DFT results

At the HSE06 (partly with r2SCAN force constants) + T-matrix and Boltzmann transport level, interstitial H in zinc-blende AlP [F-43m] (charge -1, no free-carrier scattering, 1e20 defects/cm³) (remark: the same calculation in r2SCAN missed its lab check on dopants that give free carriers; the defect's scattering is probably a little low; rough, as an atom is too loosely held to be harmonic) shows a mean phonon-defect scattering rate (1 THz) of 0.74 ns⁻¹, a mean phonon-defect scattering rate (1.5 THz) of 160 ns⁻¹, a mean phonon-defect scattering rate (2 THz) of 260 ns⁻¹, a mean phonon-defect scattering rate (3 THz) of 45 ns⁻¹, a mean phonon-defect scattering rate (4 THz) of 83 ns⁻¹ and a mean phonon-defect scattering rate (6 THz) of 42 ns⁻¹. At the DD-PBE0 on HSE06 geometries level, a pair made of F replacing O and Zn replacing Al in alpha-Al₂O₃ (charge +1, spin 1/2, about C1 symmetry, nucleus: Al with 6 O at 1.85 to 1.95 Å, 1.95 Å from the atom with the most spin) shows a quadrupole coupling eQVzz/h of ²⁷Al of 5.05 MHz and a net spin on the atom (in its Voronoi cell) of -0.005 electrons. According to r2SCAN+rVV10, a free-standing (111) film of 10 cation layers cut from polar orthorhombic (Pca21) HfO2 (polar axis c, with 1 × (F⁻ added on the positive face and O replaced by F on the negative face) per 45 Å² cell) (remark: not checked against measurements) has a mean bond length of O bound to 4 cations (at the polarization's negative face) of 2.17 Å and a mean Bader charge of O bound to 4 cations (at the polarization's negative face) of -1.33 e. According to DFT-r2SCAN, an O atom (bonded to 2 In and 1 Ga; 2.33 Å from the defect) at an O vacancy (charge +2; the missing O was bonded to 2 In and 1 Ga; nearest metals Ga at 2.1 Å, In at 2.2 Å, In at 2.4 Å, Ga at 2.9 Å and Ga at 3.4 Å) in non-crystalline In-Ga oxide of metal composition In:Ga = 1:2 (remark: such values missed their lab check; a learned potential made the glass) has a quadrupole coupling C_Q of ¹⁷O of 6.57 MHz and a field-gradient asymmetry η of 0.27. At the transition-state theory on r2SCAN+rVV10 level, a single Ta adatom on Nb(110) (remark: this method missed its lab check on barriers) shows a rate per path of hopping in the easiest direction (25 °C) of 140000 s⁻¹, a rate per path of hopping in the easiest direction (100 °C) of 3.6e+06 s⁻¹, a rate per path of hopping in the easiest direction (250 °C) of 1.4e+08 s⁻¹ and a rate per path of hopping in the easiest direction (400 °C) of 1.1e+09 s⁻¹. At the DD-PBE0 on HSE06 geometries level, Mo at an interstitial site in wurtzite GaN [P6₃mc] (charge +3, spin 3/2, about Cs symmetry, nucleus: N with 3 Ga at 1.95 to 1.98 Å and 1 Mo at 2.04 Å, 2.04 Å from the atom with the most spin) shows an isotropic ¹⁴N hyperfine coupling a of 0.54 MHz, an axial ¹⁴N hyperfine coupling b (A∥ = a + 2b) of -1.62 MHz, a quadrupole coupling eQVzz/h of ¹⁴N of -1.19 MHz and a net spin on the atom (in its Voronoi cell) of 0.190 electrons. According to HSE06//r2SCAN+rVV10, the initially clean β-Si₃N₄(101̄0) surface after adsorption of 0.8 HBr molecules per nm² (1.32 nm² cell) (remark: a rebuilt layer, which a real surface needn't reach) has a shift of the vacuum level from the unmodified surface (against the potential deep in the slab) of -0.17 eV. According to r2SCAN ΔSCF on r2SCAN+rVV10 geometries, a Cl atom (bonded to Ta of the surface) of reacted SiH2Cl2 (split into ClH2Si (on O) and Cl (on Ta)) on am-Ta₂O₅ with a surface OH concentration of 4.7 per nm² (coverage 0.79 per nm²) (remark: not checked against measurements; one small patch, and a learned potential made the glass; the surface is metastable, as it has a lower form; other products may be lower) has a core-level Cl 2p3/2 binding-energy shift (relative to Cl bonded to Si in gaseous SiH2Cl2) of -3.87 eV, an initial-state part of the Cl 2p3/2 shift (relative to Cl bonded to Si in gaseous SiH2Cl2) of -2.17 eV and a final-state (screening) part of the Cl 2p3/2 shift (relative to Cl bonded to Si in gaseous SiH2Cl2) of -1.70 eV. According to r2SCAN with half a core hole, an O atom (neighbours Ga at 1.87 Å (which has 4 O), Ga at 1.94 Å (4 O), Zn at 2.06 Å (3 O), Zn at 2.07 Å (5 O); 3.0 Å from the defect) at an O vacancy (charge 0; the missing O was bonded to 2 Ga and 1 Zn; nearest metals Zn at 1.3 Å, Ga at 1.6 Å, Ga at 2.8 Å, Ga at 3.2 Å and Ga at 3.5 Å) in non-crystalline Ga-Zn oxide of metal composition Ga:Zn = 2:1 (1 eV broadening, energy scale calibrated to ZnO's measured peak) (remark: not checked against measurements; a learned potential made the glass; includes a lasting rearrangement of the glass) has a peak cross-section of the O K-edge absorption (1st of 3 peaks) of 1.24 Mb, a peak cross-section of the O K-edge absorption (2nd of 3 peaks) of 1.09 Mb and a peak cross-section of the O K-edge absorption (3rd of 3 peaks) of 0.75 Mb. According to DFT-r2SCAN, AlP (space group F-43m) doped with 7.6×10²⁰ cm⁻³ C occupying 3.12% of the P sublattice (periodic array of neutral dopants, at the undoped r2SCAN lattice, site symmetry -43m) (remark: not checked against measurements) has a mean nearest-neighbor distance of C of 2.012 Å, a displacement of C from the lattice site of 0.00 Å and a mean nearest-neighbor distance of the replaced atom in the undoped host of 2.372 Å. At the transition-state theory with Eckart tunneling on PBE0-D3(BJ)//ωB97X-D3(BJ) level, the gas-phase protolysis Ni(CH2CHCH2)Cp + PH3 → Ni(CH2CHCH2)(PH2) + CpH (remark: the same calculation in ωB97M-V missed its lab check on rates) shows a log10 of the rate constant in cm³ molecule⁻¹ s⁻¹ (100 °C, high-pressure limit) of -24.9, a log10 of the rate constant in cm³ molecule⁻¹ s⁻¹ (200 °C, high-pressure limit) of -21.8, a log10 of the rate constant in cm³ molecule⁻¹ s⁻¹ (300 °C, high-pressure limit) of -20.3 and a log10 of the rate constant in cm³ molecule⁻¹ s⁻¹ (400 °C, high-pressure limit) of -19.2. According to rev-vdW-DF2, an ordered monolayer of the amine C12H27N (R-NH2 → RNH2*, R = dodecyl) on bare (0001)-oriented titanium surface (3.85 molecules per nm², 2 per cell) (remark: r2SCAN+rVV10's magnetism here may be an artefact; without spin, though the layer may be magnetic) has a number of gauche bonds in the tails of 0 per cell, a mean number of bonds to the surface of 1 per molecule and a mean bond length from the molecule's N to the surface's Ti of 2.23 Å. At the r2SCAN on r2SCAN+rVV10 geometries level, an N atom (in C2H6N; bonded to 2 C, and to 2 Ta of the surface) of the adsorbed product of the step Hf(NMe2)4 → Hf(NMe2)3* + NMe2* on bare Ta(110) (coverage 0.81 per nm²) (remark: the product may have lower forms) shows a Bader charge of N (ground state) of -1.30 e, a Bader charge of N (with the core hole, counting its charge) of -1.23 e and an adsorbate's gain of Bader electrons with the core hole (which overstates the charge transfer) of 0.55. At the HISS level, oxygen vacancy (V_O) in amorphous indium gallium zinc oxide with In:Ga:Zn = 5:1:3 (168-atom sample no. 2) (remark: a learned potential made the glass; not checked against measurements; corrected for the glass's own relaxation) shows a long-range migration barrier from the deepest site (charge +2) of 1.97 eV. According to DFT-HSE06, a pair made of Al replacing Y and a vacancy on the Y sublattice in C-type Y₂O₃ (in its lowest form at each charge) (remark: an unsure charge correction; not checked against measurements) has a relaxation volume (charge -3, Fermi level at the valence band top) of 5.3 Å³ and a relaxation volume (charge -3, Fermi level at the conduction band bottom) of -8.6 Å³. At the rev-vdW-DF2 level, the reaction RuF2* + H* → RuF* + HF* on Al/Ru-terminated RuAl(110) (remark: this method missed its lab check; the saddle is only one stage's, and another may be higher; DFT didn't follow the whole path) shows an activation barrier from the separately adsorbed reactants of 1.63 eV.